Calculated properties

Formula & Symmetry & Method & Compression modulus [GPa] \\
\hline
monoclinic Bi3CuO6 & P2/m & r2SCAN+U+rVV10 & 101 \\
CsFeSe2 & C2/m & r2SCAN+rVV10 & 17 \\
Zn7FeScO10 & Pm & r2SCAN+U & 155 \\
BaSrBe4P4 & Cmmm & r2SCAN meta-GGA & 72 \\